DFT results

When the aqueous cleavage of the Si-Si bond of SiF-Si at a corner of a ten-atom cage cut from silicon and capped with H, as on a (111) face (a cluster model of silicon) by HF (3 further explicit waters, etchant at 1 mol/L, associative path) is calculated with PBE0-D3(BJ)/SMD//B3LYP-D4 (remark: this method missed its lab check; the change with temperature is unreliable; a lower path may exist), the log10 of the Eyring rate constant per bond (s⁻¹) at 80 °C and 1 M etchant is -4.7.
When the removal of one surface atom as SiH4(g) on originally adsorbate-free Si(100) with buckled dimer rows in p(2×2) order, with 6.8 H nm⁻² added by adsorption (1.18 nm² surface cell) is calculated with r2SCAN+rVV10 (remark: not checked against measurements; an upper bound), the minimum removal energy over the sites sampled, any ligands coming from the surface is 5.99 eV.